Pb$_{2}$CoHgO$_{4}$ (space group P4/mmm, #123) was studied in GGA-PBEsol, where its formation energy per atom equals -0.8 eV atom⁻¹.